Calculated properties

Crystal; Symmetry; Theory; Result
LuCuSeS; P3m1; DFT-r2SCAN; "density ρ 6.92 g/cm^3; energy above the convex hull of competing phases 8 meV atom⁻¹; crystal binding energy relative to isolated atoms 4.88 eV per atom"
PtLaSi; P63/mmc, No. 194; DFT-r2SCAN; "density ρ 8.94 g/cm^3; crystal binding energy relative to isolated atoms 5.98 eV per atom; N(EF) 0.812 per eV per atom"
LiIO2F2; Imma, No. 74; r²SCAN+rVV10; "density ρ 4.43 g/cm^3; energy above the convex hull of competing phases 34 meV atom⁻¹; crystal binding energy relative to isolated atoms 3.29 eV per atom"
Ag2(NO3)Cl; Pnma; DFT-r2SCAN; "density ρ 4.99 g/cm^3; energy above the convex hull of competing phases 1 meV atom⁻¹; crystal binding energy relative to isolated atoms 3.30 eV per atom"